First-principles data

[r2SCAN meta-GGA] YZr2Zn9 (space group R-3m): magnetic polarization J = 0.13 T, spin polarisation at the Fermi level = -23 %